Calculated properties

scalar-relativistic CCSD(T) predicts that a two-atom system of uncharged Si and Cu in free space (lowest electronic state found, relative to the separated-atom limit) (remark: not checked against measurements) has a potential energy of interaction with the atoms 1.8 Å apart of -1.033 eV and a potential energy of interaction with the atoms 2 Å apart of -2.016 eV.
scalar-relativistic r2SCAN gives an isolated pair of neutral B and Nb atoms (lowest electronic state found, relative to the separate atoms) (remark: not checked against measurements) a potential energy of interaction with the atoms 0.125 Å apart of 9543.7 eV, a potential energy of interaction with the atoms 0.15 Å apart of 6891.2 eV, a potential energy of interaction with the atoms 0.2 Å apart of 4022.4 eV, a potential energy of interaction with the atoms 0.25 Å apart of 2611.8 eV, a potential energy of interaction with the atoms 0.3 Å apart of 1767.0 eV and a potential energy of interaction with the atoms 0.35 Å apart of 1215.9 eV.
scalar-relativistic r2SCAN predicts that an isolated pair of neutral Li and Ir atoms (lowest electronic state found, relative to the separate atoms) (remark: not checked against measurements; lacks spin-orbit coupling, which matters here) has a potential energy of interaction with the atoms 0.7 Å apart of 120.5 eV, a potential energy of interaction with the atoms 0.8 Å apart of 71.69 eV, a potential energy of interaction with the atoms 0.9 Å apart of 42.96 eV, a potential energy of interaction with the atoms 1 Å apart of 25.91 eV, a potential energy of interaction with the atoms 1.1 Å apart of 15.84 eV and a potential energy of interaction with the atoms 1.2 Å apart of 9.949 eV.
scalar-relativistic ωB97M-V predicts that a two-atom system of uncharged He and F in free space (lowest electronic state found, relative to the separated-atom limit) (remark: not checked against measurements) has a potential energy of interaction with the atoms 1.2 Å apart of 2.250 eV, a potential energy of interaction with the atoms 1.3 Å apart of 1.464 eV, a potential energy of interaction with the atoms 1.4 Å apart of 0.948 eV, a potential energy of interaction with the atoms 1.5 Å apart of 0.607 eV, a potential energy of interaction with the atoms 1.6 Å apart of 0.384 eV and a potential energy of interaction with the atoms 1.8 Å apart of 0.146 eV.
scalar-relativistic r2SCAN predicts that a two-atom system of uncharged Li and Cd in free space (lowest electronic state found, relative to the separated-atom limit) (remark: not checked against measurements) has a potential energy of interaction with the atoms 0.8 Å apart of 76.46 eV, a potential energy of interaction with the atoms 0.9 Å apart of 49.04 eV, a potential energy of interaction with the atoms 1 Å apart of 32.00 eV, a potential energy of interaction with the atoms 1.1 Å apart of 21.42 eV, a potential energy of interaction with the atoms 1.2 Å apart of 14.72 eV and a potential energy of interaction with the atoms 1.3 Å apart of 10.35 eV.
scalar-relativistic Hartree-Fock gives a two-atom system of uncharged K and Ag in free space (lowest electronic state found, relative to the separated-atom limit) (remark: not checked against measurements) a potential energy of interaction with the atoms 1.2 Å apart of 58.03 eV, a potential energy of interaction with the atoms 1.3 Å apart of 39.72 eV, a potential energy of interaction with the atoms 1.4 Å apart of 27.38 eV, a potential energy of interaction with the atoms 1.5 Å apart of 19.00 eV, a potential energy of interaction with the atoms 1.6 Å apart of 13.29 eV and a potential energy of interaction with the atoms 1.8 Å apart of 6.677 eV.
scalar-relativistic PBE0 predicts that a two-atom system of uncharged Ag and La in free space (lowest electronic state found, relative to the separated-atom limit) (remark: not checked against measurements) has a potential energy of interaction with the atoms 2.4 Å apart of -0.801 eV.
scalar-relativistic LDA gives a two-atom system of uncharged Si and Ca in free space (lowest electronic state found, relative to the separated-atom limit) (remark: not checked against measurements) a potential energy of interaction with the atoms 1.6 Å apart of 5.466 eV, a potential energy of interaction with the atoms 1.8 Å apart of 2.027 eV, a potential energy of interaction with the atoms 2 Å apart of 0.313 eV, a potential energy of interaction with the atoms 2.2 Å apart of -0.903 eV and a potential energy of interaction with the atoms 2.4 Å apart of -1.765 eV.
scalar-relativistic CCSD(T) gives an isolated pair of neutral Rh and Ag atoms (lowest electronic state found, relative to the separate atoms) (remark: not checked against measurements) a potential energy of interaction with the atoms 1 Å apart of 215.3 eV, a potential energy of interaction with the atoms 1.1 Å apart of 138.8 eV, a potential energy of interaction with the atoms 1.2 Å apart of 90.15 eV, a potential energy of interaction with the atoms 1.3 Å apart of 58.49 eV, a potential energy of interaction with the atoms 1.4 Å apart of 37.04 eV and a potential energy of interaction with the atoms 1.5 Å apart of 23.44 eV.
scalar-relativistic MP2 predicts that an isolated pair of neutral Ne and I atoms (lowest electronic state found, relative to the separate atoms) (remark: not checked against measurements) has a potential energy of interaction with the atoms 3 Å apart of 0.040 eV.
scalar-relativistic r2SCAN predicts that a two-atom system of uncharged Br and In in free space (lowest electronic state found, relative to the separated-atom limit) (remark: not checked against measurements) has a potential energy of interaction with the atoms 0.3 Å apart of 10265.9 eV, a potential energy of interaction with the atoms 0.35 Å apart of 6957.7 eV, a potential energy of interaction with the atoms 0.4 Å apart of 4929.3 eV, a potential energy of interaction with the atoms 0.45 Å apart of 3470.6 eV, a potential energy of interaction with the atoms 0.5 Å apart of 2500.1 eV and a potential energy of interaction with the atoms 0.6 Å apart of 1409.2 eV.
scalar-relativistic CCSD(T) predicts that a two-atom system of uncharged Fe and Hg in free space (lowest electronic state found, relative to the separated-atom limit) (remark: not checked against measurements; less sure, as one determinant describes the pair poorly) has a potential energy of interaction with the atoms 1.1 Å apart of 113.9 eV, a potential energy of interaction with the atoms 1.4 Å apart of 34.75 eV, a potential energy of interaction with the atoms 1.6 Å apart of 15.75 eV, a potential energy of interaction with the atoms 2 Å apart of 3.237 eV and a potential energy of interaction with the atoms 2.2 Å apart of 1.550 eV.
scalar-relativistic Hartree-Fock gives an isolated pair of neutral N and Au atoms (lowest electronic state found, relative to the separate atoms) (remark: not checked against measurements) a potential energy of interaction with the atoms 1.1 Å apart of 34.19 eV, a potential energy of interaction with the atoms 1.2 Å apart of 20.92 eV, a potential energy of interaction with the atoms 1.3 Å apart of 12.72 eV, a potential energy of interaction with the atoms 1.4 Å apart of 7.665 eV, a potential energy of interaction with the atoms 1.5 Å apart of 4.560 eV and a potential energy of interaction with the atoms 1.6 Å apart of 2.660 eV.
scalar-relativistic Hartree-Fock gives an isolated pair of neutral Ni and Lu atoms (lowest electronic state found, relative to the separate atoms) (remark: not checked against measurements) a potential energy of interaction with the atoms 1.3 Å apart of 31.88 eV, a potential energy of interaction with the atoms 1.4 Å apart of 20.78 eV, a potential energy of interaction with the atoms 1.5 Å apart of 14.12 eV, a potential energy of interaction with the atoms 1.6 Å apart of 10.07 eV, a potential energy of interaction with the atoms 1.8 Å apart of 5.880 eV and a potential energy of interaction with the atoms 2 Å apart of 3.310 eV.
scalar-relativistic Hartree-Fock gives a two-atom system of uncharged Rb and Sr in free space (lowest electronic state found, relative to the separated-atom limit) (remark: not checked against measurements) a potential energy of interaction with the atoms 1.3 Å apart of 76.72 eV, a potential energy of interaction with the atoms 1.4 Å apart of 55.70 eV, a potential energy of interaction with the atoms 1.5 Å apart of 41.00 eV, a potential energy of interaction with the atoms 1.6 Å apart of 30.41 eV, a potential energy of interaction with the atoms 1.8 Å apart of 17.24 eV and a potential energy of interaction with the atoms 2 Å apart of 10.18 eV.
scalar-relativistic ωB97M-V gives a two-atom system of uncharged Ar and In in free space (lowest electronic state found, relative to the separated-atom limit) (remark: not checked against measurements) a potential energy of interaction with the atoms 3.25 Å apart of 0.012 eV.